Computed values

Formula  Case  Theory  Remark  Result
CHCHCCHCHCHC* → CCHCHCHC* + C2H2* on Rh(100)  -  RPBE//rev-vdW-DF2  not checked against measurements  reaction energy relative to isolated adsorbed species, without coadsorbate interactions -0.19 eV
amorphous SiO2 surface carrying 4.1 × 10¹⁴ OH/cm²  band of the bend of OH bonded to Si (mixed with the Si-O stretch of OH bonded to Si; the lower in wavenumber of 2 such; 2 modes per cell) at the reacting site after the step O-H* + (O)2Hf(C5H5)(NMe2)* → (O)3Hf(C5H5)* + HNMe2 (earlier: HfCp(NMe2)3 binds at O-H and loses NMe2 as HNMe2, then the grafted group loses NMe2 as HNMe2 to another O-H), cell covering 1.5 square nanometres  r²SCAN+rVV10  such values missed their lab check in r2SCAN+rVV10; one small patch, and a learned potential made the glass; the product may have lower forms  harmonic vibrational frequency of the band's lowest mode 876 cm^-1; upper end of the band's harmonic frequency range 886 cm^-1
otherwise H-terminated Si(110)  band of the Si-H stretch of SiH bonded to three Si (2 modes per cell) at the reacting site after the step PH3(g) → PH2* + H* (at two bonded surface atoms (bare Ge and bare Ge)), cell covering 1.3 square nanometres  r²SCAN+rVV10  the product may have lower forms  harmonic vibrational frequency of the band's lowest mode 2162 cm^-1; upper end of the band's harmonic frequency range 2168 cm^-1
W_i in amorphous HfO2  q = +5, average of the lowest-energy sites of the cells  DFT-r2SCAN  a learned potential made the glass  Bader partial charge of tungsten 2.76 e; total magnetic moment 1 μB